DFT results

amorphous SiO2 with 4.1×10¹⁴ OH/cm², tetrakis(dimethylamido)hafnium adsorbed on a full inhibitor layer of 1,3-diisopropylimidazol-2-ylidene (bound by IiPr + H* → C9H17N2*; 0.7 per nm²), A = 1.45 nm², P = 10 Pa by transition-state theory on optB88-vdW//r2SCAN+rVV10 (remark: not checked against measurements; one patch of a glass that a learned potential made; the slab has a lower form; with estimated vibrations) -> lg θeq for molecular adsorption at 250 °C, with no reactions considered -3.8